First-principles data

- PdO2F (C2221): DFT (r2SCAN) longest distance from O to its first shell of neighbours 1.316 Å
- MnNi3Al2 (P-3m1): DFT (PBEsol) density of states within about 0.4 eV of the Fermi level 0.597 states/eV per atom, spin polarisation near the Fermi level -22.38 %, largest spin moment on one atom 3.240 μB
- orthorhombic Co6Sn5Al (Cmmm): DFT (r2SCAN) energy of formation 0.14 eV per atom
- SnZnO2 (P21/m): r²SCAN+D3(BJ) shortest distance from Sn to its first shell of neighbours 2.111 Å, longest distance from Sn to its first shell of neighbours 2.279 Å
- cubic Ba2SrFeO6 (Fm-3m): optB88-vdW density of states within about 0.2 eV of the Fermi level 0.461 states/eV per atom, spin polarisation near the Fermi level -97.16 %, largest spin moment on one atom 2.342 μB
- C14 TaCo2, (0001)-plane biaxial strain: -1%: DFT (PBEsol) density of states within about 0.4 eV of the Fermi level 1.411 states/eV per atom, energy relative to the unstrained cell 4.225 meV/atom, mean in-plane stress, positive in tension -5.605 GPa
- trigonal Ge6SSe4Te (P3m1): PET-OMat-S (machine-learned potential) bulk modulus 34 GPa
- monoclinic Ga3Al5PAs7 (Pm): DFT (LDA) mean electron mass 0.11 electron masses
- monoclinic AsSb3S3Te3 (Pm): r²SCAN0 calculated band gap 1.05 eV
- monoclinic Mg2Ru3O8 (C2/m): DFT (LDA) (remark: doubtful: it includes the strain energy of another functional's geometry) energy of formation -1.81 eV per atom
- monoclinic CeY3Rh4P4 (C2): DFT (PBEsol) (remark: doubtful: the average over energy may be far from the value at the Fermi level itself, and can even change the other way) density of states within about 0.4 eV of the Fermi level 0.925 states/eV per atom
- hexagonal NaGaSbH (P6_3mc): SevenNet-l3i5 (machine-learned potential) elastic constant C44 6.83 GPa, Poisson's ratio (Hill average) 0.302, longitudinal speed of sound in a polycrystal 2.940 km/s, transverse speed of sound in a polycrystal 1.567 km/s, elastic Debye temperature 184.4 K
- cubic Ru5Rh3 (Im-3m), same cell size and shape as Ru5Co3: hybrid DFT (HSE06) calculated band gap 0.00 eV
- PtPd2Au (P4/mmm), +1% biaxial strain in the (001) plane: WC density of states within about 0.2 eV of the Fermi level 1.524 states/eV per atom, mean Fermi velocity 2.624 10⁵ m/s
- CaSnTeO6 (P312), +2% uniaxial strain along [1-100]: DFT (r2SCAN) hole mass (harmonic mean over directions) 3.492 m_e, energy relative to the unstrained cell 2.934 meV/atom, uniaxial stress, positive in tension 3.660 GPa
- orthorhombic V3PbC (Cmcm), P = 4 GPa: DFT (LDA) density of states within about 0.2 eV of the Fermi level 0.703 states/eV per atom
- In6AlP5Sb2 (R3m), -2.4% biaxial strain in the (0001) plane: DFT (r2SCAN) volume 26.5 Å³ per atom
- NbMo2S3Se3 (P3m1): PET-OMat-S (machine-learned potential) (remark: doubtful: it includes the strain energy of another functional's geometry) energy of formation -0.80 eV per atom
- CS2 (P42/mnm), at 0.5 GPa: HISS mean electron mass 0.90 electron masses
- orthorhombic UWB4 (Cmmm), (001)-plane biaxial strain: +2%: BLYP (remark: doubtful) net moment 0.15 μB per atom
- orthorhombic CsHg2GaTe4 (I222): DFT (PBEsol) energy of formation -0.40 eV per atom
- rhombohedral In6GaAs6Sb (R3m), (0001)-plane biaxial strain: +3.6%: DFT (r2SCAN) strain normal to the (0001) plane -1.944 %
- LaAuZn2Si (Imm2): DFT (PBEsol) volume 18.9 Å³ per atom
- orthorhombic MnGa2BiO8 (Cmmm): r²SCAN+rVV10 density of states within about 0.4 eV of the Fermi level 0.204 states/eV per atom, spin polarisation near the Fermi level 88.50 %, largest spin moment on one atom 2.648 μB
- cubic LaAlSe3 (Pm-3m): DFT (PBEsol) energy of formation -1.14 eV per atom
- LiVPtZn (F-43m): r²SCAN+rVV10 volume 13.2 Å³ per atom
- TaTi2Si3C6 (P3m1): PET-OMat-S (machine-learned potential) elastic constant C44 43.85 GPa, Poisson's ratio (Hill average) 0.313, longitudinal speed of sound in a polycrystal 7.519 km/s, transverse speed of sound in a polycrystal 3.920 km/s, elastic Debye temperature 568.6 K
- In5AlN6 (Pm): hybrid DFT (HSE06) mean distance from the N site to its 4 nearest neighbours 2.118 Å
- Sr3GeO5 (P-43m): hybrid DFT (HSE06) calculated band gap 3.86 eV
- tetragonal SrMnAlIn2 (P4/mmm): DFT (r2SCAN) (remark: not the ground state; doubtful) volume 23.8 Å³ per atom
- Ba2AlAgO4 (P4/mmm): hybrid DFT (HSE06) calculated smallest direct gap 3.329 eV, shear modulus (Hill average) 42.25 GPa, Young's modulus (Hill average) 111.3 GPa, elastic constant C11 157.0 GPa, elastic constant C12 84.34 GPa, elastic constant C13 70.12 GPa
- HfS2 (R-3m): TPSS calculated smallest direct gap 1.943 eV